{"compound": "As1 S4 Sc5", "space_group": "Immm", "method": "G₀W₀@r2SCAN", "G0W0 electron lifetime at 2 eV [fs]": 2.4, "inelastic mean free path (IMFP) of 2 eV electrons from G₀W₀ [nm]": 0.5, "inelastic mean free path (IMFP) of 5 eV electrons from G₀W₀ [nm]": 0.4, "τh at 2 eV (G₀W₀) [fs]": 7.6, "hole λ_inel (2 eV, G₀W₀) [nm]": 3.04}